First-principles data

* monoclinic (P21/c) HfO2 where Ta occupies 12.5% of the cation sites and N occupies 6.25% of the anion sites, zero external stress, random alloy modelled by one Hf28Ta4O60N4 SQS: r2SCAN+rVV10 effective coordination number of N 3.8, d_mean(N), bond length 2.114 Å
* bare α-Al2O3(0001), surface Al atom (bonded to 3 O, and to F of the adsorbate; 0.7 Å above the adsorbate-free surface's top heavy atom) beside reacted CF2 (split into CF (on Al and O) and F (on Al)), coverage 0.73 per nm²: HSE06 ΔSCF on r2SCAN+rVV10 geometries (remark: its lab check passed, but had no case like this; its calibration, in a metal, may not carry over; other products may be lower) Al 2p3/2 binding energy (referenced to the vacuum level of the adsorbate-free surface, calibrated to one measured line) 79.03 eV
* Ru(0001) with one hcp-bound O atom per four top-layer Ru atoms (2×2 periodicity), C atom (bonded to 2 H and 2 C) of intact adsorbed Si(nPr)Cl3, 0.99 nm⁻² coverage: RPBE ΔSCF on r2SCAN+rVV10 geometries (remark: not checked against measurements; at best metastable, as a reacted form is lower) core-level C 1s binding-energy shift (relative to C bonded to 2 H and 2 C in gaseous Si(nPr)Cl3, after adding the adsorbate-free surface's work function) -0.96 eV
* gas-phase reaction BCl2(NMe2) → BCl(NMe2) + Cl: PBE0-D3(BJ) B-Cl bond length to the leaving ligand in the reactant 1.769 Å, summed Wiberg-Mayer bond order to the departing ligand 1.11, compliance-based force constant of the bond that breaks 323 N/m, total Bader charge of the departing ligand in the reactant complex -0.72 e, electronic dissociation energy to unrelaxed fragments 505 kJ mol⁻¹